{"formula": "rhombohedral CsTl2SbBr6", "sg": "No. 146", "xc": "r2SCAN+rVV10 shifted to the HSE06 gap", "RI at 589 nm (polarization ⊥ c)": 2.18, "nc(589 nm)": 2.16}
{"formula": "monoclinic Sr2NiF7", "sg": "No. 14", "xc": "r2SCAN+U", "electron effective mass for density of states calculations [m₀]": 16, "Nc at 300 K [per cm³]": 1.6e+21, "ΔE to next CB (same spin) [eV]": 0.00, "ΔE from CBM to opposite-spin CBM [eV]": 1.48, "effective mass of holes [m₀]": 7.2, "effective hole mass for density of states calculations [m₀]": 8.0}
{"formula": "trigonal CaInPuBr6", "sg": "No. 163", "xc": "r2SCAN+rVV10", "μ0M [T]": 0.18}
{"formula": "orthorhombic CdCr2SeS3", "sg": "No. 44", "xc": "r2SCAN meta-GGA", "a-axis hole effective mass [m₀]": 2.7, "hole effective mass along b [m₀]": 3.1, "m*h,∥c [m₀]": 4.5}
{"formula": "BaLaGe2", "sg": "Cmcm", "xc": "r2SCAN meta-GGA", "remark": "metallic, and in good metals electrons carry most of the heat", "ratio of bulk to shear moduli (K/G)": 1.34, "longitudinal acoustic velocity [km/s]": 3.87, "speed of sound (transverse waves) [km/s]": 2.37, "average speed of sound [km/s]": 2.62, "θ_Debye [K]": 249, "amorphous limit of the lattice thermal conductivity [W m-1 K-1]": 0.49}
{"formula": "triclinic C10H12O3", "sg": "No. 2", "xc": "HSE06 hybrid DFT", "calculated energy band gap [eV]": 4.58}
{"formula": "MgNb2Co2", "sg": "P4/mbm", "xc": "r2SCAN meta-GGA", "optical absorption per unit volume of a small spherical particle in water between 400 and 700 nm [μm²/μm³]": 9.0, "optical absorption per unit volume of a small spherical particle in water between 700 and 1350 nm [μm²/μm³]": 3.5}
{"formula": "monoclinic Ba6AuN2", "sg": "No. 12", "xc": "r2SCAN+rVV10", "mean Bader atomic volume of barium [Å^3]": 44.2, "mean Bader atomic volume of gold [Å^3]": 54.0, "mean Bader atomic volume of nitrogen [Å^3]": 24.0}